a-SiO₂ (F coverage: 4.1 nm⁻²), reaction RuO4 → RuO4 (which only trades O with the surface, and is left with no bond to it), 1.45 nm² supercell, gas pressure 10 Pa by transition-state theory on optB88-vdW//r2SCAN+rVV10 (remark: r2SCAN+rVV10 missed its lab check on sticking probabilities; a product has no bond to the surface, and might desorb; one patch of a glass that a learned potential made; other bonds change too; the slab has a lower form; with estimated vibrations) -> log10 of the net rate per site in s⁻¹, ignoring competing reactions (150 °C) -21.9, log10 of the net rate per site in s⁻¹, ignoring competing reactions (250 °C) -17.7, log10 of the net rate per site in s⁻¹, ignoring competing reactions (350 °C) -14.8, log10 of the net rate per site in s⁻¹, ignoring competing reactions (450 °C) -12.7
monoclinic HfO₂, W substitutional on Hf, total magnetic moment 2 μB for q = -2 and 1 μB for q = -3, metastable configuration at q = -3 by DFT (r2SCAN) (remark: one charge is never the lowest (negative U); the same atoms are lower as another defect; one charge would lose its carrier to a band; the host also self-traps holes; such energies were too low in their lab check) -> vertical emission energy if radiative (hole capture at charge -3) 3.57 eV
SiH₄ adsorption complex on clean Ru(0001), coverage 0.99 per nm², reacted: split into SiH (on Ru) and 3 × H (on Ru), 3 Si-H bonds opened by rev-vdW-DF2 (remark: the same calculation in r2SCAN+rVV10 missed its lab check) -> reactive adsorption energy from the gas (negative if exothermic) -3.37 eV
gas-phase reaction In(OEt)3 + H2S → In(OEt)2(SH) + EtOH by r2SCAN-D4//PBE0-D3(BJ) (remark: not checked against measurements; the reactants first form a complex; the barrier from the reactants' complex may be much higher) -> activation enthalpy at 298 K (one step, from separated reactants) -54.7 kJ/mol
tetragonal P42/nmc phase of HfO₂ with Al (6.25% of cation sites) and Si (3.12% of cation sites), charge-balanced by vacancies on 1.56% of the O sublattice, 0 GPa, Hf₂₉Al₂SiO₆₃ quasirandom supercell, single configuration by DFT (LDA) (remark: not checked against measurements; the tetragonal cell is distorted, and is tetragonal only on average) -> computed band gap (counting any defect levels) 4.22 eV
disordered RuO₂ on Ru(0001) with an OH density of 3.8 nm⁻² (ruthenium native-oxide model), reaction O-H* + Ru(tmm)(CO)3 → O-Ru(CO)3(tmm·H)* (Ru(tmm)(CO)3 = tricarbonyl(trimethylenemethane)ruthenium) at a full inhibitor layer of (dimethylamino)trimethylsilane (bound by SiMe3(NMe2) + H* → SiC3H9* + C2H7N; 2.5 per nm²), 1.57 nm² supercell, gas pressure 10 Pa by transition-state theory on r2SCAN+rVV10 (remark: not checked against measurements; a surface atom is drawn up, over an unknown barrier; from a constrained structure, not a true saddle; one patch of a glass that a learned potential made; the product can fall back, so it assumes a further step that takes 1 s; the true top may be higher; with estimated vibrations) -> log10 of the net rate per site in s⁻¹, ignoring competing reactions (150 °C) -25.1, log10 of the net rate per site in s⁻¹, ignoring competing reactions (250 °C) -23.0, log10 of the net rate per site in s⁻¹, ignoring competing reactions (350 °C) -21.6
gaseous RuFCl2, name: dichlorofluororuthenium by binary-encounter-Bethe (BEB) theory on Hartree-Fock orbitals with an ωB97M-V threshold (remark: not checked against measurements; Hartree-Fock's electronic state may differ from DFT's) -> total electron-impact ionization cross section at 100 eV 10.6 Å², total electron-impact ionization cross section at 200 eV 8.81 Å², total electron-impact ionization cross section at 500 eV 5.38 Å², total electron-impact ionization cross section at 1000 eV 3.31 Å²
gas-phase dissociation Mo(tBu)F5 → Mo(tBu)F4 + F by B2GP-PLYP-D3(BJ)//ωB97X-D3(BJ) (remark: not checked against measurements) -> bond dissociation energy at 0 K 3.33 eV